Computed values

Within MACE-MPA-0 (machine-learned potential), the iron hafnium silicide Fe4HfSi3 (P4/mmm, tetragonal) (under biaxial strain of -3% in the (001) plane) is found to have a lowest zone-center optical phonon frequency (negative if imaginary) of 148.8 cm⁻¹.
ordered Cd0.25Zn0.75Te (P-43m, cubic) (at the lattice parameters of PbZn3Te4) was studied in DFT (r2SCAN), where its average nearest-neighbor distance equals 2.763 angstrom and its avg. NN distance at the Cd site (4 neighbors) equals 2.882 angstrom.
Within hybrid DFT (HSE06), yttrium hypocarbide electride (R-3m, rhombohedral) is found to have a near-Fermi-level density of states (DOS, window half-width ≈ 0.2 eV) of 0.463 states/eV per atom and a mean Fermi speed of 3.972 10⁵ m/s.
intermetallic LiTaIrAl (F-43m, cubic) (biaxially strained by +4.5% in the (001) plane, cell otherwise fixed) was studied in DFT-PBEsol, where its lowest zone-center optical phonon frequency (negative if imaginary) equals 135.1 cm⁻¹.
Within TM, CsKRb2Te2 (P-3m1) is found to have an electron band mass of 0.26 m0.
Within hybrid DFT (HSE06), NbPt (Pmma) (+0.8% uniaxial strain along [001]) is found to have a theoretical bandgap of 0.00 eV. In experiments on unstrained NbPt (phase not stated), the band gap is 0 eV (a metal, no gap).
Within SOGGA, the barium iridium hydride Ba2IrH5 (I4mm, tetragonal) is found to have a K0 of 39 GPa.
Within DFT-PBEsol, the barium gallium arsenide BaGaAs (P3m1, trigonal) is found to have a stiffness matrix element C44 of 38.20 GPa, a ν_VRH of 0.271, a polycrystalline longitudinal elastic wave velocity vl of 3.604 km/s, a transverse acoustic velocity vT in polycrystalline form of 2.021 km/s and a θD from the mean sound velocity of 221.8 K.
Within MS2, HfRhAs (F-43m) (on the lattice of TiRhAs) is found to have a theoretical minimum direct energy gap of 1.191 eV.
intermetallic TiAuGa2 (P4/mmm, tetragonal) was studied in MS-PBEl, where its volume per atom equals 15.9 Å^3/atom.
Within r2SCAN+rVV10, the hafnium zirconium cobalt arsenide HfZrCo2As2 (P-4m2, tetragonal) is found to have a ΔEf of -0.88 eV atom⁻¹.
Within MACE-MPA-0 (machine-learned potential), TiIrRhGa (F-43m) is found to have a lowest zone-center optical phonon frequency (negative if imaginary) of 145.3 cm⁻¹.
Within DFT-PBEsol, the tungsten vanadium carbide WV3C4 (Pmm2, orthorhombic) (remark: without LO-TO splitting) is found to have a top zone-centre optical mode of 657 cm⁻¹.
intermetallic TiRuNi2 (P4/mmm, tetragonal) was studied in DFT (r2SCAN), where its ΔEf equals -0.37 eV atom⁻¹.
Within BEEF-vdW, intermetallic AuZn (Pmma, orthorhombic) is found to have a near-Fermi-level density of states (DOS, window half-width ≈ 0.4 eV) of 0.248 states/eV per atom and a max. Γ phonon freq. (computed cell) of 157.6 cm⁻¹.
Within DFT (LDA), FeB-type manganese monoboride (Pnma, orthorhombic) is found to have a near-Fermi-level density of states (DOS, window half-width ≈ 0.2 eV) of 0.428 states/eV per atom, a spin polarization P close to the Fermi level of 28.41 % and a maximum site-projected spin moment of 2.060 μB.
Within DFT-PBEsol, CaCu2Si2N (I4/mmm) is found to have a lowest zone-center optical phonon frequency (negative if imaginary) of 115.5 cm⁻¹.
intermetallic WV2 (Fd-3m, cubic) was studied in RPA@r2SCAN, where its ΔEf equals -0.01 eV atom⁻¹.
Within r2SCAN-L, the barium iridium rhodium phosphide BaIrRhP2 (I-4m2, tetragonal) is found to have a near-Fermi-level density of states (DOS, window half-width ≈ 0.2 eV) of 0.566 states/eV per atom.
SnSi4Ge2C (Cm, monoclinic) (under biaxial strain of -1.5% in the (001) plane) was studied in DFT (r2SCAN), where its average of the two in-plane principal stresses (tension taken as positive) equals -2.028 GPa.
Within TPSS, intermetallic HfZrMoRh (P4mm, tetragonal) is found to have a volume per atom of 17.7 Å^3/atom.
Within optB88-vdW, CdI2-type hafnium(IV) selenide (at 1 GPa) is found to have a lowest zone-center optical phonon frequency (negative if imaginary) of 99.12 cm⁻¹.
the calcium yttrium lithium sulfide CaYLiS3 (C2/m, monoclinic) was studied in DD-r2SCANH+SOC, where its theoretical bandgap equals 3.04 eV.
the scandium palladium silicide ScPd2Si2 (I4/mmm, tetragonal) was studied in DFT-PBEsol, where its ΔEf equals -0.89 eV atom⁻¹.